Computed values

| Compound | Symmetry | System | Theory | Remark | Result |
|---|---|---|---|---|---|
| beta-GaS | P63/mmc | neutral Ga vacancy, 32-atom cell | DFT (LDA) | doubtful: the moment doesn't fit the electron count, so bands are partly filled on this k-mesh | total spin moment per cell 0.813 μB; largest single-site spin moment (m_max) 0.141 μB |
| cobalt blue (CoAl2O4) | - | neutral cobalt on the aluminum site, cell size N_atoms = 28 | DFT-r2SCAN | - | total spin moment per cell 2 μB; largest single-site spin moment (m_max) 2.662 μB |
| Al2Ga3InP6 | P3m1 | neutral phosphorus monovacancy (site 4 of 6), cell size N_atoms = 36 | DFT-PBE | doubtful | total spin moment per cell 0.250 μB; largest single-site spin moment (m_max) 0.028 μB |
| Ag3LiI4 | P-43m | palladium dopant on a lithium site, site fraction 1/4 | DFT-PBEsol | doubtful | total spin moment per cell 0.997 μB |
| Th2SiGeO8 | I-4m2 | In substituting for Ge, 1 in 4 | DFT-r2SCAN | - | total spin moment per cell 1 μB; largest single-site spin moment (m_max) 0.049 μB |
| NbTaO5 | Pmm2 | hafnium dopant on a tantalum site (5-fold site), site fraction 1/4 | SCAN | doubtful: the moment doesn't fit the electron count, so bands are partly filled on this k-mesh | total spin moment per cell 0.854 μB; largest single-site spin moment (m_max) 0.077 μB |
| SnGeSiN4 | Cm | neutral germanium monovacancy (6-fold site), cell size N_atoms = 28 | DFT-PBE | - | total spin moment per cell 3.961 μB; largest single-site spin moment (m_max) 0.410 μB |
| Sn3GeSi2N8 | Pm | carbon dopant on a nitrogen site (site 2 of 8), doped with 12.5% carbon | DFT-PBEsol | doubtful | total spin moment per cell 0.111 μB; largest single-site spin moment (m_max) 0.056 μB |
| SeS (selenium monosulfide) | P2 | antimony dopant on a sulfur site (next to 1 S and 1 Se), doped with 8.33% antimony | PBE+D3(BJ) | doubtful | total spin moment per cell 0.315 μB; largest single-site spin moment (m_max) 0.072 μB |
| TiO2 (titanium dioxide) | Imma | nitrogen dopant on an oxygen site (site 1 of 2), 12.5% N-doped, under +3% (100) epitaxial strain | DFT-r2SCAN | - | total spin moment per cell 1 μB; largest single-site spin moment (m_max) 0.550 μB |
| SnSiO4 | Cmmm | nitrogen dopant on an oxygen site (3-fold site), site fraction 1/16 | DFT-PBE | - | total spin moment per cell 1 μB |
| NiGa2S4 (nickel gallium sulfide) | - | indium dopant on a gallium site in a sheet, site fraction 1/8 | DFT-PBE | not the ground state | total spin moment per cell 8 μB; largest single-site spin moment (m_max) 1.298 μB |
| HfSSe | P3m1 | chlorine dopant on a selenium site (site 1 of 4), doped with 8.33% chlorine | DFT-HSE06 | doubtful | total spin moment per cell 0.500 μB; largest single-site spin moment (m_max) 0.116 μB |
| manganese aluminate spinel | Fd-3m | neutral oxygen monovacancy, cell size N_atoms = 28 | DFT-PBEsol | - | total spin moment per cell 0.000 μB; largest single-site spin moment (m_max) 4.338 μB |
| NiPS3 | C2/m | neutral S vacancy (site 1 of 2), 30-atom cell | rev-vdW-DF2 | doubtful | total spin moment per cell 0.129 μB; largest single-site spin moment (m_max) 0.999 μB |
| Sc4AlInN6 | Cmmm | neutral N vacancy (site 1 of 4), 24-atom cell | AM05 | doubtful | total spin moment per cell 0.038 μB; largest single-site spin moment (m_max) 0.006 μB |
| GeO2 (germanium dioxide) | P4_32_12 | neutral germanium monovacancy, cell size N_atoms = 24 | DFT-PBE | - | total spin moment per cell 4 μB |
| MnCd2S3 | P3m1 | indium dopant on a cadmium site (site 2 of 2), doped with 25% indium | DFT-r2SCAN | not the ground state; doubtful: the moment doesn't fit the electron count, so bands are partly filled on this k-mesh | total spin moment per cell 9.286 μB; largest single-site spin moment (m_max) 4.335 μB |
| Be8SbTe7 | Fmm2 | near configuration | DFT-PBE | - | total spin moment per cell 0.000 μB; largest single-site spin moment (m_max) 0.000 μB |
| AlInN2 | P3m1 | neutral indium monovacancy (site 1 of 3), cell size N_atoms = 36 | DFT-PBE | doubtful: the moment doesn't fit the electron count, so bands are partly filled on this k-mesh | total spin moment per cell 2.749 μB; largest single-site spin moment (m_max) 0.573 μB |
| fergusonite LaNbO4 | C2/c | neutral Nb interstitial, 24-atom cell | DFT-PBEsol | - | total spin moment per cell 1 μB; largest single-site spin moment (m_max) 0.220 μB |
| marcasite-type ruthenium diphosphide | - | cobalt dopant on a ruthenium site, doped with 12.5% cobalt | DFT-PBE | doubtful: the moment doesn't fit the electron count, so bands are partly filled on this k-mesh | total spin moment per cell 0.852 μB; largest single-site spin moment (m_max) 0.533 μB |
| Ga4CaO7 | C2/c | neutral gallium monovacancy (site 1 of 2), cell size N_atoms = 24 | DFT-PBEsol | - | total spin moment per cell 3 μB; largest single-site spin moment (m_max) 0.780 μB |
| InGa3Al4N8 | Pm | neutral Al vacancy (site 1 of 4), 32-atom cell | DFT-PBEsol | doubtful: the moment doesn't fit the electron count, so bands are partly filled on this k-mesh | total spin moment per cell 1.701 μB; largest single-site spin moment (m_max) 0.434 μB |